Computed values

rhombohedral Cs3K2AuAs2 (R-3m); DFT-PBEsol; G_VRH: 9.40 GPa; VRH-averaged elastic modulus E: 24.13 GPa; C11: 33.71 GPa; C12: 13.23 GPa; C13: 6.73 GPa
rhombohedral MgSn4Te5 (11-20) surface (R-3m), 4.4 Å thick film; DFT-PBEsol; computed energy gap: 1.2 eV
orthorhombic Pd6CuAl2 (1 0 0) surface (Fmmm), 8.0 Å thick film; DFT-PBEsol; DOS near E_F (about ±0.2 eV): 0.331 states/eV per atom
NiAl2O4 spinel, molybdenum atom occupying a nickel lattice site, 1 out of 4; DFT-r2SCAN (remark: doubtful: the cell isn't fully relaxed); DOS near E_F (about ±0.4 eV): 0.244 states/eV per atom; spin polarization around the Fermi energy: -37.62 %; total spin magnetic moment of the cell: 7.388 μB; largest local spin magnetic moment μ_spin: 1.619 μB